{"formula": "rhombohedral Sn₄Bi₂P", "sg": "R3̄m", "xc": "vdW-DF-cx", "softest optical mode frequency at q = 0 (negative if unstable) [1/cm]": 37.05}
{"formula": "tetragonal IrCo (001)", "sg": "I4₁/amd", "case": "thickness t = 5.6 Å", "xc": "HISS", "calculated energy band gap [eV]": 0.0}
{"formula": "monoclinic Sn₂MnTe₄", "sg": "C2/m", "xc": "HSE06", "remark": "doubtful: it includes the strain energy of another functional's geometry", "formation energy [eV per atom]": -0.3}
{"formula": "orthorhombic HfPdAu₂ (001)", "sg": "Pmmn", "case": "thickness t = 10.0 Å", "xc": "HISS", "workfunction [eV]": 4.5}
{"formula": "monoclinic Sr₄Mg₂BiP₃", "sg": "Cm", "xc": "r2SCAN", "volume per atom [Å^3/atom]": 29}
{"formula": "Zr3Ti2S10", "sg": "C2/m", "case": "sheet, 2 layers", "xc": "r2SCAN+D3(BJ)", "remark": "doubtful", "directionally averaged hole effective mass (harmonic mean) [mₑ]": 0.249}
{"formula": "orthorhombic CaPb₄S₅", "sg": "Immm", "case": "neutral S vacancy defect (site 1 of 3), supercell size: 30 atoms", "xc": "HSE06", "calculated largest energy gap near the Fermi level [eV]": 0.802, "calculated E_LUMO − E_HOMO [eV]": 0.802}
{"formula": "trigonal Mg₃Pd₄Al₂", "sg": "P3̄m1", "case": "neutral Mg vacancy defect (8-fold site), pure-element reservoirs, 36-atom supercell", "xc": "HSE06", "remark": "doubtful: it includes the strain energy of another functional's geometry", "formation energy E_f [eV]": 2.1}
{"formula": "tetragonal TiV₂N", "sg": "P4/nmm", "xc": "r2SCAN+D3(BJ)-ATM", "formation energy [eV per atom]": -1.0}
{"formula": "rhombohedral MgCu₅", "sg": "R32", "case": "neutral H interstitial defect, Mg-rich environment, 24 atoms per supercell", "xc": "PBEsol", "remark": "doubtful", "formation energy E_f [eV]": 0.1}
{"formula": "B6Sb", "sg": "R-3m", "xc": "r2SCAN", "remark": "doubtful: it includes the strain energy of another functional's geometry", "formation energy [eV per atom]": 0.0}
{"formula": "WMn2Si", "sg": "Fm-3m", "case": "Ta substituting for W, 1 in 8", "xc": "PET-OMAD-S (machine-learned potential)", "substitutional energy [eV]": -0.6}